Formula & Case & Theory & Remark & Shortest bond length Mo-Mo [Å] & Longest bond length Mo-Mo [Å] & Bond length Mo-Cl (to the adsorbate) [Å] & Bond length Mo-Ti (to the adsorbate) [Å] \\
\hline
pristine Mo(110) & surface Mo atom (bonded to 10 Mo, and to Cl and Ti of the adsorbate; 0.1 Å above the adsorbate-free surface's top heavy atom; one of 2 alike) beside the adsorbed product of the step TiCl2* → TiCl* + Cl* (earlier: TiCl4 dissociates at its bond to Cl, then the fragment gives Cl to the face), coverage 0.89 per nm² & r²SCAN+rVV10 & the product may have lower forms & 2.64 & 3.20 & 2.51 & 2.93 \\